Calculated properties

[rev-vdW-DF2] solid Zr(C8H13O3)2(OiPr)2 (C8H13O3 has SMILES CC([O-])=CC(=O)OC(C)(C)C), molecular solid, space group C2/c, 2 f.u. per primitive cell, ordered approximation to the disordered crystal: mean Zr-O bond length = 2.104 Å, smallest intermolecular H–H separation = 2.21 Å, shortest non-bonded C...H distance between molecules = 2.80 Å, shortest non-bonded O...H distance between molecules = 2.63 Å
[rev-vdW-DF2] solid Zr2(dmap)2(OiPr)6, molecular solid, space group P-1, 2 f.u. per primitive cell, ordered approximation to the disordered crystal: mean Zr-O bond length = 2.113 Å, mean Zr-N bond length = 2.538 Å, mean bridged Zr-Zr distance = 3.298 Å, smallest intermolecular H–H separation = 2.07 Å, shortest non-bonded C...H distance between molecules = 2.87 Å, smallest intermolecular C–C separation = 3.65 Å